DFT results

formula & space group & functional & bulk elastic modulus [GPa] \\
\hline
tetragonal Mg$_2$LiNi$_3$In$_2$ & P$\bar{4}$m2 & SevenNet-l3i5 (machine-learned potential) & 88 \\
SnSiO4 & Pc & MACE-MPA-0+D3(BJ) (machine-learned potential) & 16 \\